Calculated properties

Calculations on La₃Mg₂Au₃Sn [#38] with r²SCAN yield a K0 of 67 GPa. With r²SCAN, we obtain for CsRb₄K₃F₈ [#166] an energy offset between the first and second valence bands of 0.00 eV. Calculations on ZrPt₉Sn₂ [#123] with r²SCAN yield a K0 of 225 GPa. With r²SCAN, we obtain for HfSb [P63/mmc] a Fermi-level density of states of 0.52 per eV per atom. With r2SCAN+rVV10, we obtain for AgSe₄ [#14] an imaginary dielectric function ε2 (interband only) at 3 eV of 3.7 and an imaginary dielectric function ε2 (interband only) at 5 eV of 6.2. With r2SCAN+rVV10 shifted to the HSE06 gap, we obtain for PtS2 [R-3m] an ordinary index no at 589 nm (E ⊥ c) of 3.98 and a nc(589 nm) of 3.07. With r²SCAN, we obtain for YAuO₂ [#166] a DOS effective mass md* of the conduction band of 1.1 m₀, an effective conduction band density of states (300 K) of 3e+19 cm⁻³, an energy separation between the two lowest conduction bands of 1.76 eV, a hole eff. mass of 1.0 m₀, a hole density-of-states effective mass of 5.7 m₀ and an effective valence band density of states (300 K) of 3.4e+20 cm⁻³. With r2SCAN shifted to the HSE06 gap, we obtain for Mg₃₀CdZnO₃₂ [#123] a direct absorption onset at α = 1 μm⁻¹ of 6.11 eV, a calculated optical absorption onset relative to Eg of 0.80 eV, a direct absorption onset at α = 10 μm⁻¹ of 6.59 eV, an α at 589 nm (direct transitions only) of 0.00 per μm and an ideal solar cell efficiency η (thickness L = 0.5 μm, direct absorption) of 0.0 %.